According to r2SCAN-D4/SMD//B3LYP-D4, the reaction of [SiH2(OH)(BH3)]⁻ with NH2OH in water to give [BH4]⁻ and SiH2(OH)(ONH2) (undissociated molecules at 1 mol/L in pure water, no explicit solvent) (remark: checked against only a few measurements; continuum solvation is poor at so high a charge) has a free energy of reaction ΔGr (T = 25 °C) of -88.9 kJ mol⁻¹.
According to DLPNO-CCSD(T)/CBS//B3LYP-D4 plus ωB97M-V/SMD solvation, the conversion of H2O2 + W(O)2(OH)(NHW(O)2(OH)) to W(O)2(OH)(NH2) + W(O)2(OH)(OOH) in water (undissociated molecules at 1 mol/L in pure water, no explicit solvent) (remark: checked against only a few measurements) has a free energy of reaction ΔGr (T = 25 °C) of -43.5 kJ mol⁻¹.
According to ωB97M-V/SMD//B3LYP-D4, the aqueous reaction H2O + H16GeSi9 (SMILES [SiH2]1[SiH]2[SiH2][SiH]3[SiH2][SiH]1[SiH2][SiH]([SiH2]2)[GeH2]3) → H18GeOSi9 (SMILES [OH][GeH2][SiH]1[SiH2][SiH]2[SiH2][SiH2][SiH2][SiH]([SiH2]2)[SiH2]1) (undissociated molecules at 1 mol/L in pure water, no explicit solvent) (remark: checked against only a few measurements) has a free energy of reaction ΔGr (T = 25 °C) of 42.4 kJ mol⁻¹ and a ΔE_rxn (electronic) of 18.7 kJ mol⁻¹.
According to ωB97M-V/SMD//B3LYP-D4, the aqueous reaction HF + Hf(OH)3(OHfF3) → HfF4 + Hf(OH)4 (undissociated molecules at 1 mol/L in pure water, no explicit solvent) (remark: checked against only a few measurements; the continuum hydrates HF too weakly) has a free energy of reaction ΔGr (T = 25 °C) of -31.5 kJ mol⁻¹ and a ΔE_rxn (electronic) of -18.7 kJ mol⁻¹.
According to LC-ωPBE-D3(BJ)/SMD//B3LYP-D4, the solution-phase reaction SiF3(CH2SiH3) + S(O)2(OH)(OOH) → SiF3(OCH2SiH3) + H2SO4 (solvent: water) (undissociated molecules at 1 mol/L in pure water, no explicit solvent) (remark: checked against only a few measurements) has a free energy of reaction ΔGr (T = 25 °C) of -312.7 kJ mol⁻¹.
According to PBE0-D3(BJ)/SMD//B3LYP-D4, the aqueous reaction H2O + H16GeO2Si9 (SMILES O[Si]1(O)[SiH]2[SiH2][SiH]3[SiH2][SiH]([SiH2]2)[SiH2][GeH]1[SiH2]3) → H18GeO3Si9 (SMILES O[Si](O)(O)[SiH]1[SiH2][SiH]2[SiH2][GeH2][SiH2][SiH]([SiH2]2)[SiH2]1) (undissociated molecules at 1 mol/L in pure water, no explicit solvent) (remark: checked against only a few measurements) has a free energy of reaction ΔGr (T = 25 °C) of -42.5 kJ mol⁻¹.
According to r2SCAN-D4/SMD//B3LYP-D4, the aqueous reaction HF + H12Si6 (SMILES [SiH2]1[SiH2][SiH2][SiH2][SiH2][SiH2]1) → SiH2F(SiH2SiH2SiH2SiH2SiH3) (undissociated molecules at 1 mol/L in pure water, no explicit solvent) (remark: checked against only a few measurements; the continuum hydrates HF too weakly) has a free energy of reaction ΔGr (T = 25 °C) of -65.0 kJ mol⁻¹.
At the PBE0-D3(BJ)/SMD//B3LYP-D4 level, the solution-phase reaction HF + SiH2(OH)(GeH3) → SiHF(OH)(GeH3) + H2 (solvent: water) (undissociated molecules at 1 mol/L in pure water, no explicit solvent) (remark: checked against only a few measurements; the continuum hydrates HF too weakly) shows a free energy of reaction ΔGr (T = 25 °C) of -104.3 kJ mol⁻¹.